{"formula": "orthorhombic Ni2W", "sg": "Immm, #71", "case": "(110) surface, 4.2 Å thick film", "xc": "HISS", "work function Φ [eV]": 4.94}
{"formula": "tetragonal Rh2CaGeP", "sg": "I4mm, #107", "case": "(100) surface, 10.1 Å thick film", "xc": "GGA-PBEsol", "DOS near EF (about ±0.2 eV) [states/eV per atom]": 0.527}
{"formula": "trigonal Al11In12GeP20Sb4", "sg": "P3m1, #156", "xc": "r2SCAN+SOC", "DOS near EF (about ±0.4 eV) [states/eV per atom]": 0.077}
{"formula": "Cd4SSe3", "sg": "C2/m", "case": "neutral Se vacancy (site 1 of 2), 32-atom cell, from the pure elements", "xc": "GGA-PBEsol", "remark": "doubtful: it relaxed to a cell whose proportions differ from the given one's by over 8%", "ΔEf [eV]": 1.51}